crystal	system	method	remark	Fermi level position above the GaN VBM where the stable charge state changes between +2 and +1 [eV]	Fermi level position above the GaN VBM where the stable charge state changes between +1 and 0 [eV]
near-interface O_i at the GaN(0001)/Al$_{2}$O$_{3}$ interface	3.2 Å into the GaN from interface 1, the Ga face, (0001), of GaN against Al2O3, bonded to 4 Ga at charge +2, bonded to 2 Ga + 1 N at charge 0	HISS	one site in one model; a metastable level in HSE06; includes a wider rearrangement of the stack; the defect moves or rebonds away from this site; the same calculation in HSE06 missed its lab check	1.66	1.47